- InScSr in #129, (1 0 0) slab, d_slab = 9.8 Å: DFT (LDA) VBM depth below vacuum 2.64 eV
- Pt₂FeW in #123: DFT (r2SCAN) magnetization M 0.88 μ_B/atom
- RhCrTi₂ in #123, neutral Ti vacancy, 32-atom supercell: DFT-PBEsol near-Fermi-level density of states (DOS, window half-width ≈ 0.4 eV) 0.926 states/eV per atom, spin polarization near the Fermi level -12.52 %, net magnetic moment of the simulation cell (spin only) 5.389 μ_B, maximum local spin moment 1.127 μ_B
- InTlCu₂S₄ in #82, Sn-on-Tl substitution, sublattice concentration 1/4: PBEsol+D3(BJ) (remark: doubtful: it includes the strain energy of another functional's geometry) substitutional energy -0.06 eV
- Np2NSb in R-3m, (11-20) surface, 8.3 Å film: DFT-PBEsol WF 2.99 eV
- PtCoFe₂ in #119, (1 0 0) slab, d_slab = 3.6 Å: DFT (r2SCAN) near-Fermi-level density of states (DOS, window half-width ≈ 0.2 eV) 0.619 states/eV per atom, spin polarization near the Fermi level -46.79 %, maximum local spin moment 3.202 μ_B
- MgAgCuIn in F-43m, Ga substituting for In, 1 in 8: DFT-PBEsol near-Fermi-level density of states (DOS, window half-width ≈ 0.4 eV) 0.229 states/eV per atom
- MoW₄Nb₃ in #99, (1 1 0) slab, d_slab = 6.7 Å: r²SCAN+D3(BJ)-ATM+SOC WF 4.70 eV